Calculated properties

At the DFT-r2SCAN level, a Ga atom (bonded to 4 O at 1.78 to 1.96 Å) in a-InGaZnO4 (low density, 4.75 g/cc) (undefected host, quenched structure no. 6) (remark: such values missed their lab check; a learned potential made the glass) shows a quadrupole coupling C_Q of ⁷¹Ga of -27.8 MHz and a field-gradient asymmetry η of 0.86.
At the LAK on r2SCAN geometries level, a Ga atom (bonded to 4 O at 1.80 to 2.01 Å) in amorphous In-Ga-Zn-O (In:Ga:Zn = 1:3:2) (undefected host, quenched structure no. 4) (remark: such values missed their lab check; a learned potential made the glass) shows a quadrupole coupling C_Q of ⁷¹Ga of 29.4 MHz.
According to LAK on r2SCAN geometries, a Ga atom (with a share of the trapped electrons; neighbours O at 1.91, 1.93 and 2.10 Å; nearest metal Ga at 2.48 Å; 3.69 Å from the defect) at interstitial H (charge -1; as a hydroxyl; nearest metals Ga at 2.4 Å, Ga at 2.7 Å, Ga at 3.6 Å, Ga at 3.7 Å and Ga at 3.7 Å) in amorphous-phase Ga2O3 (remark: such values missed their lab check; a learned potential made the glass; metals trap two of the electrons, and in HSE06 such forms are almost never as stable as charge +1) has a quadrupole coupling C_Q of ⁷¹Ga of -37.2 MHz and a field-gradient asymmetry η of 0.43.